First-principles data

| formula | symmetry | method | E$_{f}$ [eV/atom] |
|---|---|---|---|
| SrHgO2 | R-3m | DFT (r2SCAN) | -1.85 |